DFT results

When a surface Hf atom (bonded to 8 O; 2.1 Å below the adsorbate-free surface's top heavy atom) beside reacted F2 (split into 2 × F (on Hf)) on hydroxylated monoclinic HfO2(-111), with 2.3 terminal OH, 2.3 bridging OH and 2.3 H2O per nm² (coverage 0.76 per nm²) is calculated with HSE06 ΔSCF on r2SCAN+rVV10 geometries (remark: its lab check passed, but had no case like this; its calibration, in a metal, may not carry over; other products may be lower; less sure for a transition metal in a compound), the Hf 4f7/2 core-level binding energy (CLBE, from the surface's pre-adsorption vacuum level, aligned to one measured peak) is 21.01 eV.